Calculated properties

| crystal | space group | case | method | remark | result |
|---|---|---|---|---|---|
| the reaction CH2NH2* → CH2* + NH2* on Si-terminated TaSi2(10-12) | - | - | harmonic transition-state theory on r2SCAN+rVV10//rev-vdW-DF2 | the same calculation in rev-vdW-DF2 missed its lab check on barriers | log10 k_fwd (s⁻¹) at 200 °C 0.6; log10 k_fwd (s⁻¹) at 300 °C 2.9; log10 k_fwd (s⁻¹) at 400 °C 4.6 |
| clean (0001)-oriented α-Al2O3 surface | - | O atom (bonded to C, and to Al of the surface; one of 3 alike) of intact adsorbed W(CO)6, coverage 0.73 per nm² | r2SCAN on r2SCAN+rVV10 geometries | - | ground-state QTAIM charge of O -1.21 e |
| gaseous HfFCl3 | - | name: trichlorofluorohafnium | binary-encounter-Bethe (BEB) theory on Hartree-Fock orbitals with an ωB97M-V threshold | not checked against measurements; Hartree-Fock's electronic state may differ from DFT's | ionization rate constant K_iz for Maxwellian electrons at T_e = 2 eV 1.2e-16 m³/s; ionization rate constant K_iz for Maxwellian electrons at T_e = 3 eV 1.5e-15 m³/s; ionization rate constant K_iz for Maxwellian electrons at T_e = 5 eV 1.3e-14 m³/s; ionization rate constant K_iz for Maxwellian electrons at T_e = 10 eV 7.9e-14 m³/s |
| O vacancy close to the interface between SiO2 and the underlying Si3N4 | - | 0.4 Å into the amorphous SiO2 from interface 1, at a site bonded to 2 Si | HSE06 hybrid DFT | one site in one model; the carrier is trapped on other atoms nearby; this method missed its lab check | energy of the vertical -1 → 0 charge transition level measured from the valence band edge of amorphous Si3N4 1.74 eV; lattice relaxation energy following the vertical -1 → 0 transition 1.48 eV; total mass-weighted displacement, 0/-1 3.3 amu^½ Å |
| Cu adatom on a free-standing 1H-WSe2 monolayer containing a single top-layer Se vacancy | - | - | r2SCAN+rVV10 | this method missed its lab check | binding energy at the most stable site, relative to the free atom (positive = bound) 3.26 eV; most favorable site energy measured from bulk copper 0.88 eV; ΔE_min (ref. adatom on pristine sheet) -1.94 eV |
| LuAl2 | #227 | migration of a lattice Al atom into a neighboring V_Al site, 2.72 Å jump with fractional vector 0.25, 0, 0.25 | PBEsol + a wind-force scattering model | the same calculation in r2SCAN missed its lab check; its sign is often wrong in transition metals | electron-wind parameter K = ρZ_wind for I ∥ jump vector, counted negative when the wind drives the atom along the electron flow -179 μΩ-cm |
| Cl occupying the oxygen site in amorphous 5:1:6 In-Ga-Zn oxide | - | mean over sites, Fermi level at the conduction band minimum, against ½Cl2 and ½O2 | DD-PBE0 | a learned potential made the glass; not checked against measurements; some sites trap no further electrons | energy of formation for charge state +1 1.65 eV |
| clean (010) face of orthorhombic NiSi (Pnma, shortest axis b) | - | surface Si atom (bonded to 4 Ni and Si, and to Cl of the adsorbate; level with the adsorbate-free surface's top heavy atom; one of 2 alike) beside reacted Si2Cl6 (split into Cl4Si2 (on Ni and Si) and 2 × Cl (on Si)), coverage 0.89 per nm² | PBEsol ΔSCF on r2SCAN+rVV10 geometries | its lab check passed, but had no case like this; the thin slab distorts; the surface is metastable, as it has a lower form; other products may be lower | Si 2p3/2 core-level binding energy relative to E_F (calibrated against one experimental peak) 99.97 eV; Si 2p3/2 core-level shift with respect to the substrate line 0.21 eV |
| amorphous indium gallium zinc oxide with an atomic ratio of In:Ga:Zn = 5:1:3 | - | H atom (neighbours In at 1.88 Å (which has 5 O); nearest O at 2.68 and 2.91 Å) at an O vacancy holding two H (charge 0; as two H on metals; the missing O was bonded to 3 In and 1 Zn; nearest metals In at 1.9 Å, In at 2.5 Å, In at 2.5 Å, Zn at 2.6 Å and In at 3.6 Å) | LAK on r2SCAN geometries | such values missed their lab check, which had only other elements; a learned potential made the glass | ²H C_Q 0.035 MHz; EFG asymmetry parameter η 0.09 |
| amorphous indium gallium zinc oxide with an atomic ratio of In:Ga:Zn = 2:1:3 | - | O atom (neighbours Zn at 2.00 Å (which has 4 O), In at 2.07 Å (5 O), In at 2.18 Å (6 O), In at 2.20 Å (4 O); 2.6 Å from the defect) at an O vacancy (charge +1; the missing O was bonded to 2 In and 2 Zn; nearest metals Zn at 2.0 Å, In at 2.1 Å, In at 2.4 Å, Zn at 2.8 Å and In at 3.4 Å) | r2SCAN meta-GGA | not checked against measurements; a learned potential made the glass; it may ionize in a larger cell; this form is never the stable one in HSE06 | A_iso(¹⁷O) -60.0 MHz; principal ¹⁷O hyperfine coupling constant of smallest magnitude -51.2 MHz; principal value of A(¹⁷O) with the second-largest magnitude -51.6 MHz; ¹⁷O hyperfine tensor eigenvalue of greatest magnitude -77.2 MHz |
| the CsCl-type NiAl(110) / 12.1 F atoms per nm² / CsCl-type NiAl(110) junction | - | listed from the bottom up, close-packed rows parallel | r2SCAN meta-GGA | an idealized interface; a lower structure may exist | mean Bader charge of the interlayer's F atoms -0.96 e; shortest F-Al contact 1.77 Å; shortest F-Ni contact 2.79 Å |
| TiSi2 | #70 | P at an interstitial site, most stable site, P takes a site of Si and pushes that atom out, P next to 4 Si and 4 Ti, host Si displaced off the lattice sites | r2SCAN meta-GGA | - | P vibrational energy ħω (lowest of three modes, frozen host lattice) 28 meV; energy quantum of the second-highest of the three localised phosphorus vibrations with the host held fixed 35 meV; highest of the three localised-mode energies of phosphorus (frozen host) 48 meV |
| the reaction SiIOH* → SiOH* + I* on Si-terminated hexagonal MoSi2(10-11) | - | - | rev-vdW-DF2 | the saddle has no imaginary mode on a rigid slab; the barrier may be too low, as DFT didn't follow the whole path | Si-I separation at the saddle point for the dissociating bond 4.03 Å; net Bader charge of the adsorbate at the transition state -0.29 e; zero-point energy contribution to the forward activation barrier -0.03 eV |
| α-cristobalite SiO2(101) with 4.9 single silanols per nm² | - | Si atom (in Cl4H2NSi2; bonded to 3 Cl and Si) of the adsorbed product of the step O-Si(SiCl3)Cl2* + NH3 → O-Si(SiCl3)Cl(NH2)* + HCl (earlier: Si2Cl6 binds at O-H and loses Cl as HCl; SiCl3 = trichlorosilyl), coverage 0.61 per nm² | PBEsol ΔSCF on r2SCAN+rVV10 geometries | its lab check passed, but had no case like this; the product may have lower forms | Si 2p3/2 core-electron binding energy (CEBE) from the adsorbate-free substrate's vacuum level on a scale anchored to one measured line 108.62 eV; Si 2p3/2 core-level shift with respect to the substrate line 0.22 eV |
| decomposition of surface-bound IrI2 to surface-bound IrI and iodine adatom on Ir(111) | - | - | r2SCAN+rVV10//rev-vdW-DF2 | the same calculation in rev-vdW-DF2 missed its lab check | E_TS − E_IS, with the adsorbed reactant as initial state 0.33 eV |
| Si-Si scission by F⁻(aq) (Si model cluster: SiH2(SiH3)-SiH3) | - | 3 further explicit waters, etchant at 1 mol/L, associative path | ωB97M-V/C-PCM//B3LYP-D4 | this method missed its lab check; rough, as its top isn't a saddle | Gibbs free energy of activation ΔG‡ at 25 °C for the greatest climb from the reactants or any previously reached minimum 94.7 kJ mol⁻¹; log10 of the reaction rate per bond in 1/s from the Eyring equation at 25 °C with 1 M etchant -3.8 |